Task: estimate the r2SCAN result for Mg diffusion along the Σ3 (111)[1-10] symmetric tilt grain boundary in fcc Cu (remark: this method missed its lab check).
Answer: activation energy Q for diffusion parallel to [1-10], incl. any defect formation 1.76 eV, activation energy Q for diffusion parallel to [11-2], incl. any defect formation 1.76 eV, activation energy in the easiest direction minus the bulk value -0.03 eV and Ea,gb(min) − Ea,bulk + ΔE_seg -0.03 eV

Q: What does PBEsol give for Si diffusion along the Σ5 (210)[001] symmetric tilt grain boundary in bcc Mo (remark: the same calculation in r2SCAN missed its lab check)?
A: The activation energy Q for diffusion parallel to [001], incl. any defect formation is 2.79 eV.